Simulation summary

According to PET-OMat-S (machine-learned potential), MnCd2S3 (space group P6_3mc, hexagonal) (remark: not the ground state) has a volume per atom of 24.8 Å^3/atom.

According to MACE-MPA-0 (machine-learned potential), CoZn2MnSe4 (space group P-42m, tetragonal) (remark: doubtful: it relaxed to a cell whose proportions differ from the given one's by over 8%) has a volume per atom of 23.2 Å^3/atom.

At the DD-r2SCANH level, MgCsBr3 (space group P6_3/mmc, hexagonal) shows a computed smallest direct gap of 6.959 eV.

At the DFT (PBEsol) level, Heusler YCu2In (space group Fm-3m) (remark: without LO-TO splitting) shows an ω_max(Γ) of 192 cm⁻¹.

At the HSE06 hybrid DFT level, RbHS (space group P2_1/m, monoclinic) shows a volume per atom of 27.2 Å^3/atom.

At the r2SCAN meta-GGA level, Ga4CdAs4Se (space group R3m, rhombohedral) shows a formation energy from the elements of -0.49 eV atom⁻¹.

At the HISS level, AlNiRuMo (space group F-43m, cubic) (remark: doubtful) shows a volume per atom of 13.5 Å^3/atom.

According to HSE06 hybrid DFT, GaPdNb (space group P-6m2, hexagonal) has a density of states within about 0.2 eV of the Fermi energy of 0.344 states/eV per atom and a Fermi-surface average of vF of 2.548 10⁵ m/s.